Simulation summary

According to HSE06, MgBaOPo [P63mc, no. 186] ((0001) in-plane biaxial strain of +1%) has a volume of 29 Å³/atom.
According to PET-OMAD-S (machine-learned potential), Pd2Al [I4/mmm, no. 139] (using the AlAu2 cell parameters) (remark: without LO-TO splitting) has a top zone-centre optical mode of 189 cm-1.
At the HSEsol level, Ti2NiAu [P4mm] (-2.4% biaxial strain in the (100) plane) shows a calculated bandgap energy of 0.0 eV.
At the HSE06 level, Ti3SiC [Pm-3m, no. 221] shows a calculated bandgap energy of 0.0 eV.